Calculated properties

Task: estimate the v2-sregTM result for BaPd₂Al(010) in Pmmn (10.4 Å film).
Answer: E_vac − EF 3.59 eV

Task: estimate the HSE03 result for Ru₃Pt₂Ni(010) in Cm (4.1 Å film) (remark: doubtful).
Answer: E_vac − EF 4.72 eV

Q: What does HSE03 give for Rh₂Pt₃(101) in I4/mmm (8.1 Å film)?
A: The E_vac − EF is 5.01 eV.

Task: estimate the DFT (PBEsol) result for the (110) surface of rock-salt SnSe in Fm-3m (6.3 Å film).
Answer: E_vac − EF 4.24 eV
Measurements on SnSe (Pnma) find a work function of 3.9 eV.

Task: estimate the optB88-vdW result for the (10-10) surface of RhAl2 in P-62m (12.3 Å film).
Answer: E_vac − EF 4.80 eV

Q: What does rMS-RPBEl give for the (100) surface of Ag2CuInSe4 in I-42m (14.2 Å film)?
A: The E_vac − EF is 5.31 eV.

Q: What does r2SCAN meta-GGA give for the (110) surface of ScW in P4/nmm (9.1 Å film)?
A: The E_vac − EF is 3.90 eV.

Q: What does r2SCAN+SOC give for ZrGa₂Al₃(001) in C2/c (3.9 Å film)?
A: The E_vac − EF is 4.49 eV.

Q: What does r2SCAN+rVV10 give for the (110) surface of Co2ZnGe in P4/mmm (4.0 Å film)?
A: The E_vac − EF is 4.63 eV.

Task: estimate the HSE06 hybrid DFT result for Ta₃Mo(110) in Fm-3m (6.9 Å film).
Answer: E_vac − EF 4.87 eV

Q: What does WC give for TaAlSi(0001) in P3₂12 (6.7 Å film)?
A: The E_vac − EF is 4.19 eV.

Q: What does BLYP give for the (010) surface of Ti2VSi3 in Amm2 (7.5 Å film)?
A: The E_vac − EF is 4.06 eV.

Task: estimate the DFT (PBEsol) result for Rh₂Pd₇(10-10) in P-31m (4.1 Å film).
Answer: E_vac − EF 4.73 eV

Q: What does DFT-LDA give for ScPdIn₂(001) in Cmcm (10.9 Å film) (remark: doubtful: the differences between the cells may be largely numerical noise or rounding)?
A: The E_vac − EF is 4.03 eV.

Q: What does r2SCAN+SOC give for Mg₆PtAg₂(10-11) in P-3m1 (11.0 Å film)?
A: The E_vac − EF is 3.33 eV.

Task: estimate the DFT (PBEsol) result for NbWMo₃(100) in I4mm (7.9 Å film).
Answer: E_vac − EF 4.07 eV

Task: estimate the DFT-LDA result for the (0001) surface of Pu2TaRh9 in P-3m1 (20.4 Å film).
Answer: E_vac − EF 4.30 eV

Q: What does r2SCAN meta-GGA give for Pd₇ZnSb₂As₂(100) in I4/mmm (8.0 Å film)?
A: The E_vac − EF is 4.55 eV.

Q: What does rev-vdW-DF2 give for SnTe₃(100) in P4/nmm (11.0 Å film)?
A: The E_vac − EF is 4.57 eV.

Task: estimate the r2SCAN meta-GGA result for Ta₂MoSi₂(100) in P4/mbm (9.8 Å film).
Answer: E_vac − EF 4.50 eV

Q: What does HSE12 give for Y₂Zn₂Al(100) in P4/mbm (13.8 Å film)?
A: The E_vac − EF is 2.85 eV.

Q: What does r2SCAN meta-GGA give for a (100)-oriented slab of Ba₃AuAg₃ (about 11 Å thick (on the ordered crystal's own axes))?
A: The E_vac − EF is 2.40 eV.

Task: estimate the DFT (PBEsol) result for substitutional Cl on the Se site (site 2 of 9) in a sheet of HfSn₄SSe₉ (1 in 18) (remark: doubtful).
Answer: E_vac − EF 5.31 eV

Q: What does r2SCAN meta-GGA give for Ta₂Co₃Au₂(0001) in R-3m (6.6 Å film)?
A: The E_vac − EF is 4.79 eV.

Task: estimate the r2SCAN meta-GGA result for the (0001) surface of Ni2Se3 in R-3c (13.0 Å film).
Answer: E_vac − EF 5.24 eV

Task: estimate the rev-vdW-DF2 result for a sheet of HfZrS2Te2.
Answer: E_vac − EF 5.22 eV

Task: estimate the r2SCAN meta-GGA result for RuPt(10-11) in R-3m (4.7 Å film).
Answer: E_vac − EF 5.35 eV

Task: estimate the HSE06 hybrid DFT result for a (110)-oriented slab of Au₂Al (about 10 Å thick).
Answer: E_vac − EF 4.58 eV

Q: What does HSE06 hybrid DFT give for Ir₃Al₄(0001) in R-3m (20.2 Å film)?
A: The E_vac − EF is 4.57 eV.

Q: What does HSE06 hybrid DFT give for the (110) surface of NbMoN in P4/nmm (8.7 Å film)?
A: The E_vac − EF is 3.86 eV.

Task: estimate the DFT-LDA result for Y₅RuIr₄(101) in P4/mmm (13.3 Å film).
Answer: E_vac − EF 3.03 eV

Task: estimate the r2SCAN meta-GGA result for Fe₂CoPd₃(110) in P4/mmm (3.7 Å film).
Answer: E_vac − EF 4.65 eV